Computed values

Task: estimate the r2SCAN result for In2Ga2AsP2Sb (space group P2) (-2% biaxial strain in the (100) plane).
Answer: energy relative to the unstrained cell 6.660 meV/atom and mean in-plane stress, positive in tension -2.132 GPa